Computed values

Compound	Theory	Remark	ΔrH(298 K) [eV]
reaction 6 MoF5(g) → Mo(s) + 5 MoF6(g)	ωB97M-V with measured sublimation enthalpies	this method missed its lab check	-0.71